{"compound": "Ni2Ge3O8", "space_group": "C2/m", "method": "r2SCAN+U", "max. atomic-sphere spin moment ms [μ_B]": 1.68}
{"compound": "AlMn3Zr2", "space_group": "C2/m", "method": "r2SCAN", "max. atomic-sphere spin moment ms [μ_B]": 3.43}